DFT results

| Compound | Symmetry | System | Functional | Mean nearest-neighbor separation [angstrom] | Geometric slab thickness excluding atomic radii [angstrom] | Shortest nearest-neighbor distance [angstrom] |
|---|---|---|---|---|---|---|
| ordered Ga₀.₅Al₀.₅P(112̄0) surface | P3m1 | 5.8 Å thin film | PBE | 2.348 | 4.254 | 2.318 |